PBEsol + Kubo-Greenwood predicts that randomly placed Al vacancies in Al3Zr (space group I4/mmm) (D023 structure, 12.0 per 100 lattice sites, or 16% of the Al sites, atoms at rest, averaged over directions) (remark: not checked against measurements; a cell changed shape, which a film might not allow; not fully relaxed) has a residual electrical resistivity of 172 uOhm cm and a ratio of residual resistivity ρ0 to defect content of 14 μΩ cm per % of sites.

PBEsol + Kubo-Greenwood gives amorphous Ru80Si20 (melt-quenched, atoms at rest) (remark: the same calculation in r2SCAN missed its lab check on glasses; a learned potential made the glass) a ρ0 of 125 uOhm cm.

LDA + Kubo-Greenwood on PBEsol geometries predicts that Si randomly substituted for Ta in NTa2 (space group P-3m1) (3.0 defects per 100 lattice sites, i.e. 5% of the Ta sublattice, static lattice, directionally averaged) (remark: not checked against measurements; many defects may have changed form on relaxing) has a residual electrical resistivity of 38.6 uOhm cm and a ratio of residual resistivity ρ0 to defect content of 13 μΩ cm per % of sites.

PBEsol + Kubo-Greenwood predicts that randomly placed Al atoms on Ta sites in TaN (space group Fm-3m) (12.0 per 100 lattice sites, or 24% of the Ta sites, atoms at rest, averaged over directions) (remark: not checked against measurements; the perfect host distorts too; part may come from the host's own distortion) has a residual electrical resistivity of 126 uOhm cm and a ratio of residual resistivity ρ0 to defect content of 10 μΩ cm per % of sites.